Computed values

PBEsol on HSE06 geometries predicts that Mn on Ga's site in wurtzite GaN (space group P63mc) (charge 0, spin 2, about C3v symmetry, nucleus: Ga with 4 N at 1.95 to 1.96 Å, 3.17 Å from the atom with the most spin, mean of 3 alike) (remark: the isotropic part lacks core polarization) has an isotropic ⁶⁹Ga hyperfine coupling a of 8.58 MHz and an axial ⁶⁹Ga hyperfine coupling b (A∥ = a + 2b) of 0.55 MHz.
PBEsol on HSE06 geometries predicts that a defect pair of a native oxygen interstitial and a gallium-on-zinc antisite in InGaZnO4 (IGZO) (space group #10) (Ga and Zn ordered in rows, charge 0, spin 1/2, about C1 symmetry, nucleus: Ga with 5 O at 1.88 to 1.92 Å, part of the defect, 1.88 Å from the atom with the most spin) (remark: this charge is never the stable one; the isotropic part lacks core polarization) has an isotropic ⁶⁹Ga hyperfine coupling a of -74.2 MHz and an axial ⁶⁹Ga hyperfine coupling b (A∥ = a + 2b) of 1.85 MHz.
r2SCAN on HSE06 geometries predicts that a nitrogen dopant on an oxygen site in monoclinic gallium oxide (charge +2, spin 1/2, on the O site with 3 Ga at a mean 1.91 Å, about C1 symmetry, nucleus: Ga with 3 O at 1.81 to 1.84 Å and 1 N at 1.95 Å, 1.95 Å from the atom with the most spin) (remark: the isotropic part lacks core polarization; in a test radical the isotropic part was over 25% off the all-electron value) has an isotropic ⁶⁹Ga hyperfine coupling a of -95.2 MHz and an axial ⁶⁹Ga hyperfine coupling b (A∥ = a + 2b) of 3.31 MHz.
DD-PBE0 on HSE06 geometries gives carbon in an interstitial position in zinc-blende gallium arsenide (charge 0, spin 1, about Cs symmetry, nucleus: Ga with 4 As at 2.41 to 2.44 Å, 3.52 Å from the atom with the most spin, mean of 2 alike) (remark: the isotropic part lacks core polarization) an isotropic ⁶⁹Ga hyperfine coupling a of 67.4 MHz and an axial ⁶⁹Ga hyperfine coupling b (A∥ = a + 2b) of 6.24 MHz.